r2SCAN+rVV10 gives CaGa₂As₂(112̄0) covered by Au(110) a closest atomic contact across the interface of 2.49 angstrom and an interface dipole barrier of 1.38 eV.

r2SCAN+rVV10 gives trigonal SiO₂(101̄0) covered by Li₂O(111) a closest atomic contact across the interface of 1.61 angstrom.

r2SCAN+rVV10 predicts that NdSF(001) covered by Ag(100) has a closest atomic contact across the interface of 2.75 angstrom and an interface dipole barrier of -0.476 eV.

r2SCAN+rVV10 gives cubic GeTe(110) covered by Mo₃B₂(201) a closest atomic contact across the interface of 2.53 angstrom and an interface dipole barrier of 0.0436 eV.

r2SCAN+rVV10 gives R32 Ni3S2(10-11) on I41/a BaMoO4(001) a closest atomic contact across the interface of 2.03 angstrom and an interface dipole barrier of 0.744 eV.

r2SCAN+rVV10 predicts that BAs(110) covered by PaN(100) has a closest atomic contact across the interface of 2.57 angstrom and an interface dipole barrier of -2.51 eV.

r2SCAN+rVV10 gives Im-3m Ta(110) on R-3m CuFeO2(11-20) a closest atomic contact across the interface of 2.00 angstrom and an interface dipole barrier of 0.588 eV.

r2SCAN+rVV10 gives BaAu₂P₄(001) covered by Al(110) a closest atomic contact across the interface of 2.39 angstrom.

r2SCAN+rVV10 gives B₆As(0001) covered by Ag(111) a closest atomic contact across the interface of 2.18 angstrom and an interface dipole barrier of -0.730 eV.

r2SCAN+rVV10 gives Fm-3m Pb(111) on C2/m MnPS3(001) a closest atomic contact across the interface of 3.51 angstrom and an interface dipole barrier of -0.489 eV.

r2SCAN+rVV10 predicts that P63/mmc C(0001) on Pm-3m SrTiO3(100) has a closest atomic contact across the interface of 3.09 angstrom and an interface dipole barrier of -0.425 eV.

r2SCAN+rVV10 predicts that cubic CdSe(110) covered by NbTe₂(101̄) has a closest atomic contact across the interface of 3.24 angstrom and an interface dipole barrier of -0.0730 eV.

r2SCAN+rVV10 gives GdGaO₃(001) covered by TiC(100) a closest atomic contact across the interface of 1.97 angstrom and an interface dipole barrier of 0.470 eV.

r2SCAN+rVV10 predicts that ZnO(101̄0) covered by Ni₂B(101) has a closest atomic contact across the interface of 1.36 angstrom and an interface dipole barrier of 0.238 eV.

r2SCAN+rVV10 gives MoSe₂(0001) covered by Y₂C(0001) a closest atomic contact across the interface of 2.83 angstrom and an interface dipole barrier of -0.697 eV.

r2SCAN+rVV10 predicts that InGaZnO₄(112̄0) covered by Y₂C(0001) has a closest atomic contact across the interface of 2.12 angstrom and an interface dipole barrier of 0.0984 eV.

r2SCAN+rVV10 predicts that MgTiO₃(0001) covered by WB₂(0001) has a closest atomic contact across the interface of 2.11 angstrom and an interface dipole barrier of 2.82 eV.

r2SCAN+rVV10 predicts that cubic BN(110) covered by PrH₂(110) has a closest atomic contact across the interface of 2.59 angstrom and an interface dipole barrier of -2.27 eV.

r2SCAN+rVV10 predicts that Ca₃BN₃(110) covered by trigonal GeO₂(101̄0) has a closest atomic contact across the interface of 1.49 angstrom and an interface dipole barrier of 1.95 eV.

r2SCAN+rVV10 gives Im-3m Nb(110) on Pm-3m LaAlO3(110) a closest atomic contact across the interface of 2.16 angstrom and an interface dipole barrier of 1.63 eV.

r2SCAN+rVV10 predicts that polar orthorhombic ZrO₂(100) covered by ZrB₂(112̄0) has a closest atomic contact across the interface of 1.48 angstrom and an interface dipole barrier of -0.483 eV.

r2SCAN+rVV10 predicts that Cs₂TeCl₆(111) covered by PdTe₂(0001) has a closest atomic contact across the interface of 3.66 angstrom and an interface dipole barrier of 0.256 eV.

r2SCAN+rVV10 predicts that I4/mcm Ni2B(110) on P63/mmc Co(10-10) has a closest atomic contact across the interface of 2.29 angstrom.

r2SCAN+rVV10 gives NaTlO₂(101̄4) covered by RuO₂(100) a closest atomic contact across the interface of 1.91 angstrom and an interface dipole barrier of 1.35 eV.